We ran r²SCAN on Y5P4S in I4/m and found that its resistivity at 300 K (a) is 16 μΩ cm and its resistivity at 300 K (c) is 15 μΩ cm. We ran r²SCAN on LaRh6Si4 in P-6m2 and found that its resistivity at 300 K (a) is 23 μΩ cm and its resistivity at 300 K (c) is 19 μΩ cm. When EuPdIn2 in Cmcm is calculated with PBEsol, the resistivity at 300 K (a) is 21 μΩ cm, the resistivity at 300 K (b) is 22 μΩ cm and the resistivity at 300 K (c) is 18 μΩ cm. When TiPt5Ga in P4/mmm is calculated with r²SCAN, the resistivity at 300 K (a) is 11 μΩ cm and the resistivity at 300 K (c) is 22 μΩ cm. We ran PBEsol on MnCo8 in I4/mmm and found that its resistivity at 300 K (a) is 8.3 μΩ cm and its resistivity at 300 K (c) is 7.7 μΩ cm. When NbV2C2 in R-3m is calculated with r²SCAN, the resistivity at 300 K (a) is 18 μΩ cm and the resistivity at 300 K (c) is 16 μΩ cm. We ran r²SCAN on BaPd5 in P6/mmm and found that its resistivity at 300 K (a) is 31 μΩ cm and its resistivity at 300 K (c) is 22 μΩ cm. When CaLaSn2 in Amm2 is calculated with PBEsol with spin–orbit coupling, the resistivity at 300 K (a) is 38 μΩ cm, the resistivity at 300 K (b) is 190 μΩ cm and the resistivity at 300 K (c) is 100 μΩ cm. We ran PBEsol with spin–orbit coupling on Sc2HfAl9 in P4/mmm and found that its resistivity at 300 K (a) is 9.5 μΩ cm and its resistivity at 300 K (c) is 9.8 μΩ cm. We ran r²SCAN on Ni2ZrSb in P63/mmc and found that its resistivity at 300 K (a) is 43 μΩ cm and its resistivity at 300 K (c) is 150 μΩ cm. When V2GaC in P63/mmc is calculated with r²SCAN, the resistivity at 300 K (a) is 18 μΩ cm and the resistivity at 300 K (c) is 43 μΩ cm. We ran PBEsol on LaMnSi in P4/nmm and found that its resistivity at 300 K (a) is 240 μΩ cm and its resistivity at 300 K (c) is 180 μΩ cm.